Calculated properties

- 3C polytype of SiC (F-43m) with tin substituting for 3.7% of the carbon at a dopant density of 1.8×10²¹ cm⁻³, non-SOC calculation, ordered array of neutral impurities, host at its undoped r2SCAN lattice constants: HSE06 on r²SCAN geometries (remark: not checked against measurements; the valence band edge is ill-defined) computed mean energy of the second-lowest impurity band in the gap (above the valence band edge) 1.22 eV, computed bottom of the second-lowest impurity band in the gap (above the valence band edge) 0.79 eV, computed top of the second-lowest impurity band in the gap (above the valence band edge) 1.54 eV, filling of the second-lowest impurity band in the gap 100 %, share on Sn of the second-lowest impurity band in the gap 33 %, share on Sn's neighbors of the second-lowest impurity band in the gap 21 %